DFT results

bare W(110) surface, reaction [C2H3O2]* + MoCl5 → Cl* + [C2H3O2]MoCl4* at a full inhibitor layer of acetic acid (bound by AcOH → C2H3O2* + ½ H2; 7.4 per nm²), 1.48 nm² cell by r2SCAN+rVV10 → QTAIM charge of the reacting W atom at the transition state 0.41 e, QTAIM charge of the reacting O atom at the transition state -1.23 e, QTAIM charge of the reacting Mo atom at the transition state 1.96 e, QTAIM charge of the reacting Cl atom at the transition state -0.62 e
amorphous In-Ga oxide (In:Ga = 1:2), O atom (bonded to 3 In and 1 Ga at 2.03 to 2.26 Å), defect-free, quenched sample 2 by r2SCAN with semicore states (remark: such values missed their lab check; a learned potential made the glass) → electric quadrupole coupling constant C_Q of the O-17 nucleus 2.15 MHz
a-Si$_{3}$N$_{4}$ with an areal density of 4.3 per nm² for NH$_{2}$ and 4.3 per nm² for NH, tetrakis(ethylmethylamido)hafnium adsorbed, 2.33 nm² cell by transition-state theory on optB88-vdW//r2SCAN+rVV10 (remark: not checked against measurements; one patch of a glass that a learned potential made; the slab has a lower form) → Arrhenius activation energy for molecular desorption (250 °C) 1.25 eV, 150 °C rate constant for desorption as the intact molecule, as log10(k/s⁻¹) 6.4, 250 °C rate constant for desorption as the intact molecule, as log10(k/s⁻¹) 9.3, 350 °C rate constant for desorption as the intact molecule, as log10(k/s⁻¹) 11.2, 450 °C rate constant for desorption as the intact molecule, as log10(k/s⁻¹) 12.6
the reaction RhF6(g) + 4 [Al(CH3)2Cl]2(g) + 9/2 H2(g) → RhAl(s) + 4 Al(CH3)Cl2(g) + 3 Al(CH3)F2(g) + 9 CH4(g) by r2SCAN+rVV10//rev-vdW-DF2 (remark: this method missed its lab check, putting depositions too far uphill) → electronic reaction energy ΔE$_{r}$ -17.93 eV, Δ$_{r}$G at 200 °C, p$_{i}$ = 1 bar for every gas -21.97 eV, Δ$_{r}$G at 300 °C, p$_{i}$ = 1 bar for every gas -22.89 eV, Δ$_{r}$G at 400 °C, p$_{i}$ = 1 bar for every gas -23.78 eV
SiBr2Cl2 adsorbed on Si-terminated tetragonal MoSi2(112) by rev-vdW-DF2 (remark: this method missed its lab check) → adsorption energy (negative values indicate binding) -0.49 eV, E$_{form}$ using HCl, SiH$_{4}$, HBr and H$_{2}$ gases as references -3.55 eV
Cu$_{3}$Al [#59], antisite aluminum on the copper sublattice, the 2b Cu site, with the a axis shorter than b by r²SCAN → relaxation volume V$_{rel}$ calculated with a supercell of 192 lattice sites 4.0 Å3, minimum interatomic distance between the defect atom and Cu 2.52 Å, distance of the Al defect atom from the centre of its site 0.09 Å
gaseous Cu2(C10H17N2)2 in the saturated vapor over solid Cu2(C10H17N2)2 (C10H17N2 has SMILES CC1(C)CC2CC(C)(C)[N-]C2=N1), molecular crystal, space group Pbca, 4 formula units per primitive cell by PBE0-D4//rev-vdW-DF2 (remark: the same calculation in rev-vdW-DF2 missed its lab check on differences between like compounds; melting and decomposition are ignored; this method overstates metal-organics' vapor pressures, on average over tenfold) → equilibrium mole fraction at the temperature corresponding to a vapor pressure of 1 mmHg 1
a-HfO$_{2}$ slab with 6.7 surface OH per nm², reaction O-H* + Hf(MeCp)2Me(OMe) → O-Hf(MeCp)2Me* + MeOH (Hf(MeCp)2Me(OMe) = methoxo(methyl)bis(methylcyclopentadienyl)hafnium) at a full inhibitor layer of (dimethylamino)trimethylsilane (bound by SiMe3(NMe2) + H* → SiC3H9* + C2H7N; 2.5 per nm²), less one molecule per cell,, 1.19 nm² cell, gas at 10 Pa by transition-state theory on ωB97M-V//r2SCAN+rVV10 (remark: not checked against measurements; one patch of a glass that a learned potential made; with estimated vibrations) → log k (base 10, k in s⁻¹) for the surface reaction from the adsorbed state at 250 °C -6.3
the gas-phase dissociative ionization e⁻ + W(NtBu)(NMe2)2 → W(NMe2)2 + NtBu⁺ (rearranged) + 2 e⁻ by r2SCAN-D4//ωB97X-D3(BJ) (remark: not checked against measurements; a ground state's spin is unsure) → thermodynamic threshold energy at 0 K 11.78 eV
c-silicon, arsenic–carbon defect pair (As$_{Si}$–C$_{Si}$), in its lowest form at each charge by HSE06 → formation energy change ΔE$_{form}$ at the VBM for defect charge -1 and a -1.5% hydrostatic change in cell volume -157 meV, formation energy change ΔE$_{form}$ at the VBM for defect charge -1 and a +1.5% hydrostatic change in cell volume 147 meV, formation energy relative to the unstrained crystal at -2% biaxial strain in the (001) plane, most stable orientation, defect charge -1, Fermi energy at the valence band edge -395 meV, formation energy relative to the unstrained crystal at +2% biaxial strain in the (001) plane, most stable orientation, defect charge -1, Fermi energy at the valence band edge 47 meV, strain-induced shift in formation energy for the lowest-energy defect orientation, uniaxial stress along [110], -1% strain, q = -1, E$_{F}$ = E$_{VBM}$ -210 meV, strain-induced shift in formation energy for the lowest-energy defect orientation, uniaxial stress along [110], +1% strain, q = -1, E$_{F}$ = E$_{VBM}$ -60 meV
TiHCl* on N/Ti-terminated TiN(100) by optB88-vdW//rev-vdW-DF2 (remark: the same calculation in rev-vdW-DF2 missed its lab check) → formation energy relative to Ti(s) and HCl(g) -1.91 eV
CH$_{3}$N* -> CH$_{2}$N* + H* on PtSi(011) with Si termination, in the b < a < c setting by rev-vdW-DF2 (remark: this method missed its lab check; the surface itself rearranges) → energy barrier for the surface reaction from the adsorbed initial state 0.54 eV
fully strained (unrelaxed in-plane) epitaxial Co layer on Os(0001) by r2SCAN+rVV10 (remark: this method missed its lab check on wetting; the reference is hcp Co, though this method puts fcc lower) → ΔE per atom for adding monolayer 1 from unstrained bulk metal (< 0 for wetting) -0.07 eV, differential formation energy per atom of monolayer 2 (reference: unstrained bulk metal) 0.14 eV, differential formation energy per atom of monolayer 3 (reference: unstrained bulk metal) 0.20 eV, surface energy change Δγ at 1 ML, with the film metal referenced to its bulk -0.16 J m⁻²
amorphous form of Ga$_{2}$O$_{3}$, O atom (bonded to 3 Ga; 3.02 Å from the defect) at interstitial H (charge -1; as H on metal; nearest metals Ga at 1.5 Å, Ga at 2.7 Å, Ga at 2.9 Å, Ga at 3.1 Å and Ga at 3.4 Å) by LAK on r2SCAN geometries (remark: such values missed their lab check; a learned potential made the glass; usually not the lowest form at this charge) → electric quadrupole coupling constant C_Q of the O-17 nucleus 4.81 MHz
amorphous InZnO_x (In/Zn = 1/1), In atom (bonded to 5 O; 3.02 Å from the defect) at an O vacancy holding one H (charge +1; as H on metal; the missing O was bonded to 1 In and 3 Zn; nearest metals Zn at 1.9 Å, Zn at 2.0 Å, Zn at 2.1 Å, Zn at 2.7 Å and In at 3.0 Å) by LAK on r2SCAN geometries (remark: such values missed their lab check, which had only other elements; a learned potential made the glass; includes a lasting rearrangement of the glass) → nuclear quadrupole interaction constant C_Q(¹¹⁵In) 157 MHz
HCl on clean amorphous InGaZnO$_{4}$, coverage 0.86 per nm², intact by r2SCAN+rVV10 (remark: one small patch, and a learned potential made the glass; at best metastable, as a reacted form is lower in r2SCAN+rVV10) → q$_{ads}$ (Bader, net) -0.06 e, E$_{vac}$(after adsorption) − E$_{vac}$(before adsorption) 0.43 eV
2H-tungsten disulphide [#194], sulfur–tungsten divacancy (V$_{S}$–V$_{W}$), 2H polytype, at the measured lattice, charge 0, atom: W with 5 S at 2.28 to 2.42 Å, 2.3 Å from the defect by PBEsol ΔSCF on r2SCAN geometries (remark: such values missed their lab check, which had only other elements; less sure, as charge may have moved towards the hole) → W 4f core-level shift (CLS) referenced to the ideal bulk crystal 0.05 eV
PdAl(201) surface [#198], outer planes as cut: Al/Al/Al/Al at depths of 0.0/0.3/0.7/1.0 Å by r2SCAN+rVV10//rev-vdW-DF2 (remark: not checked against measurements) → surface formation energy (at mid-range chemical potentials) 2.09 J m⁻²
Co at the Rh Σ11 (113) symmetric tilt GB with [1-10] tilt axis (fcc), one solute atom per 0.84 nm² by PBEsol (remark: the same calculation in r2SCAN missed its lab check) → min E$_{seg}$ vs. substitutional solute in bulk Rh (E$_{seg}$ < 0: segregation favored) -0.09 eV
PH$_{2}$ adsorbed on the (111) facet of CoSi$_{2}$ with Si as the terminating layer by r2SCAN+rVV10//rev-vdW-DF2 (remark: the same calculation in rev-vdW-DF2 missed its lab check) → formation energy relative to PH$_{3}$(g) and H$_{2}$(g) -1.33 eV
amorphous WO$_{3}$ with an OH density of 4.1 nm⁻², as a model of native W oxide, reaction OH* + EtOH → OEt* + H2O (EtOH = ethanol), 1.46 nm² cell by r2SCAN+rVV10 (remark: one patch of a glass that a learned potential made) → d$_{TS}$(H–O) of the bond formed in the reaction 1.20 Å, d$_{TS}$(W–O) of the bond formed in the reaction 2.09 Å, O–H separation at the saddle point for the bond that breaks 1.18 Å, W–O separation at the saddle point for the bond that breaks 2.09 Å, lower bound on ν$_{imag}$ of the transition state 808 1/cm, zero-point vibrational energy (ZPVE) correction to the transition-state energy vs separated reactants -0.02 eV
a regular Si atom (as a self-trapping site) near the interface of Si4O5N2 on Si(001), 0.6 Å into the amorphous Si4O5N2 from interface 1, at a site bonded to 1 N + 3 O by HISS (remark: one site in one model; shallow levels aren't counted) → q for all E$_{F}$ within the Si band gap 0.00 e
Al adatom on Al/Cu-terminated D513 Cu2Al3(11-20), ideal cut by RPBE + transition-state theory with r2SCAN vibrations (remark: the same calculation in r2SCAN missed its lab check on pure metals' adatoms; this ideal face wouldn't be stable in equilibrium) → log10 of the surface-defect hopping diffusivity in cm²/s at 300 °C, parallel to [001] -5.3
fluorinated MgO(111), with 13.1 bridging F per nm², surface Mg atom (bonded to 3 F and 3 O; 1.0 Å below the surface's top heavy atom; one of 12 alike) by PBEsol ΔSCF on r2SCAN+rVV10 geometries (remark: its lab check passed, but had no case like this) → XPS chemical shift of Mg 2p3/2 from the substrate component 0.74 eV
dissociative electron attachment to gas-phase Co(SiCl$_{3}$)(CO) producing Co(SiCl$_{3}$)⁻ and CO by PBE0-D3(BJ)//ωB97X-D3(BJ) (remark: not checked against measurements; a ground state's spin is unsure) → thermodynamic threshold energy at 0 K -0.12 eV
gaseous MoO2Cl(OtBu), name: (tert-butoxo)chlorodioxomolybdenum by ωB97M-V without VV10//ωB97X-D3(BJ) → net dipole moment 4.25 D
SiO$_{2}$ with an underlying Si$_{3}$N$_{4}$ layer, Si atom (bonded to 1 O at 1.59 Å and 3 N at 1.67 to 1.93 Å; 0.0 Å from the defect's centre; 1.9 Å into the amorphous Si3N4 from the interface) at a Si dangling bond (backed by two N and one O) (charge +1; 1.9 Å into the amorphous Si3N4 from the interface) in a stack by r2SCAN ΔSCF on HSE06 geometries (remark: atoms' shifts narrowly missed their lab check; one small model of the interface; the frozen core made Si's shifts 12% too large in test molecules) → XPS binding-energy shift of Si 2p from the same atom's defect-free value 1.43 eV
Ni cluster with 3 atoms on Co(0001), lowest form found, unreacted with the surface by r2SCAN+rVV10 (remark: this method missed its lab check) → binding energy per atom relative to isolated adatoms (positive = bound) 0.42 eV, ΔE for detaching one adatom to infinite separation on the surface 0.88 eV, ΔE per atom relative to bulk metal 0.65 eV, cohesive energy per atom of the adsorbed cluster, including its bonding to the surface, vs. free atoms (positive = bound) 4.20 eV
H$_{2}$S adsorbed on AlN(10-10) with one OH on each top Al and one H on each top N, coverage 1.08 per nm², intact by r2SCAN+rVV10 (remark: the surface is metastable, as it has a lower form) → q$_{ads}$ (Bader, net) -0.01 e, E$_{vac}$(after adsorption) − E$_{vac}$(before adsorption) 0.35 eV
LiIr [P-6m2] by RPBE + Boltzmann transport with electron-phonon scattering (remark: the same calculation in r2SCAN missed its lab check; may not be converged) → ρ$_{ph}$ along the a axis at 295 K 6.76 uOhm cm, electron-phonon resistivity at 295 K along [001] 1680 uOhm cm, resistivity due to phonon scattering at T = 295 K (1/σ$_{avg}$, with σ averaged over directions) 10.1 uOhm cm, phonon-limited electron mean free path at 295 K, calculated as ρλ divided by the phonon-limited resistivity 7.28 nm
amorphous InGaZnO_x (In/Ga/Zn molar ratio 5/1/3), Ga atom (bonded to 4 O; 3.21 Å from the defect) at interstitial H (charge -1; as H on metal; nearest metals Zn at 1.7 Å, In at 1.8 Å, Zn at 2.6 Å, Zn at 3.1 Å and Ga at 3.2 Å) by r²SCAN (remark: such values missed their lab check; a learned potential made the glass; usually not the lowest form at this charge) → ⁷¹Ga quadrupole coupling C_Q (eQV_zz/h) 12.0 MHz, quadrupole asymmetry parameter η 0.23
sixth transition state in the aqueous cleavage of the Si-O bond of SiF3-OSi(OH)3 (a cluster model of SiO2) by HO2⁻ (keeping its O-O bond), 3 further explicit waters, etchant at 1 mol/L, associative path; at this point: Si-O breaks by B3LYP-D4/C-PCM → Si(central)–O(leaving) bond length 2.379 Å, imaginary frequency magnitude 56 1/cm